DFT results

formula  system  functional  remark  energy of the final state relative to the neutral passivated site alone and HF in the gas [eV]
a Ga dangling bond (backed by three N) near the interface of SiO2 on the polar faces of GaN  0.7 Å into the GaN from interface 1, the Ga face, (0001), of GaN against SiO2, total charge 0, reaction: among the atoms of Ga-H + HF, a step that breaks Ga-H and F-H and forms Ga-F, Ga-H and H-H  RPBE  one path at one site in one model; an end point may not be fully relaxed; the path dips below its end; not checked against measurements  -0.04